First-principles data

Calculations on Mg$_2$Sc$_3$Ag [P4/mmm] with HSE06 yield a computed band gap of 0.0 eV.
Calculations on LaLuV$_2$O$_8$ [I$\bar{4}$m2] (-0.5% biaxial strain in the (001) plane) with DD-r²SCANH yield a computed band gap of 5.5 eV.
With rVV10, we obtain for L12 TiPd$_3$ [Pm$\bar{3}$m] (+2% biaxial strain in the (001) plane) a computed band gap of 0.0 eV.
With HSE06, we obtain for MnS (manganese sulfide) [Cmc2$_1$] a computed band gap of 3.5 eV.